First-principles data

Task: estimate the LAK on r2SCAN geometries result for an O atom (bonded to 1 In, 1 Ga and 1 Zn at 1.80 to 2.02 Å) in low-density a-InGaZnO4 (ρ = 4.75 g/cm³) (quenched sample no. 5, free of defects) (remark: such values missed their lab check; a learned potential made the glass).
Answer: ¹⁷O quadrupole coupling C_Q (eQV_zz/h) 4.34 MHz